Computed values

With r²SCAN on HSE06 geometries, we obtain for Mn on Zr's site in monoclinic ZrO2 (P21/c) (charge 0, spin 3/2, about C1 symmetry, nucleus: O with 1 Mn at 2.03 Å and 3 Zr at 2.18 to 2.29 Å, 2.03 Å from the atom with the most spin) an electric quadrupole interaction constant eQV_zz/h of O-17 of -3.47 MHz and a net spin within the atom's Voronoi cell of -0.011 electrons.